First-principles data

According to DFT (PBE), AsIn4PSb2 in Pm has a ρ of 5.245 g/cm^3, an avg. NN distance rNN of 2.681 Å, a lattice parameter along the a axis of 6.327 Å, a lattice parameter b of 4.489 Å, a c-axis length of 9.014 Å and a conventional unit cell angle β of 90.03 degrees.